Simulation summary

| Compound | Case | Functional | Remark | Mo–Cl bond length [Å] | Shortest Mo(adsorbate)–W(surface) bond length [Å] | Maximum Mo–W bond distance to the substrate [Å] | Height along the surface normal, measured from the adsorbate-free slab's topmost heavy atom [Å] |
|---|---|---|---|---|---|---|---|
| clean W(110) surface | Mo atom (in ClMo; bonded to Cl, and to 4 W of the surface) of the adsorbed product of the step MoCl3* → MoCl2* + Cl* (earlier: MoCl5 dissociates at its bond to Cl, then the fragment gives Cl to the face), adsorption density 0.88 nm⁻² | r2SCAN+rVV10 | one Cl had left the Mo atom beforehand, which the equation doesn't show; the product may have lower forms | 2.66 | 2.48 | 3.06 | 1.9 |